Q: What does PBEsol on rescaled r²SCAN geometries give for one P atom captured by the Ta monovacancy in Ta2N in P-31m, #162 (remark: not checked against measurements; the lowest interstitial has a host atom off its site, which may take a high barrier to reach; in the undisturbed crystal it would dissolve less, bind to vacancies more strongly and perhaps move faster)?
A: The common logarithm of the vacancy content per matrix atom that puts half of the P in P–vacancy complexes at 100 °C is -33.5, the common logarithm of the vacancy content per matrix atom that puts half of the P in P–vacancy complexes at 400 °C is -18.8 and the common logarithm of the vacancy content per matrix atom that puts half of the P in P–vacancy complexes at 800 °C is -12.0.

Q: What does PBEsol on rescaled r²SCAN geometries give for one P atom captured by the O monovacancy in RuO2 in P4_2/mnm, #136 (remark: not checked against measurements; run without spin, though r2SCAN would give the crystal moments)?
A: The common logarithm of the vacancy content per matrix atom that puts half of the P in P–vacancy complexes at 100 °C is -28.1, the common logarithm of the vacancy content per matrix atom that puts half of the P in P–vacancy complexes at 400 °C is -15.7 and the common logarithm of the vacancy content per matrix atom that puts half of the P in P–vacancy complexes at 800 °C is -9.9.